tetragonal Al1 N2 O1 Ta1 in P4mm, under 10 GPa by HLE17 (remark: doubtful) -> hole mass (harmonic mean over directions) 1.325 m_e
tetragonal Br5 Cl1 Cs2 Hf1 in I4mm by DFT-r2SCAN (remark: doubtful) -> hole mass (harmonic mean over directions) 1.347 m_e
Li14P2N6O3 in P-3, +1.2% biaxial strain in the (0001) plane by DFT-PBEsol (remark: doubtful) -> hole mass (harmonic mean over directions) 2.473 m_e
hexagonal C1 N2 Zn1 in P6_3/mmc by LAK (remark: doubtful) -> hole mass (harmonic mean over directions) 1.089 m_e